DFT results

We ran r2SCAN on HSE06 geometries on the (Ag_Si–Hᵢ) defect complex in diamond cubic silicon (space group Fd-3m, No. 227) (charge +1, spin 1/2, about C1 symmetry, nucleus: Si with 4 Si at 2.33 to 2.36 Å, 6.14 Å from the atom with the most spin) (remark: the isotropic part lacks core polarization) and found that its isotropic ²⁹Si hyperfine coupling a is -11.1 MHz and its axial ²⁹Si hyperfine coupling b (A∥ = a + 2b) is -3.93 MHz.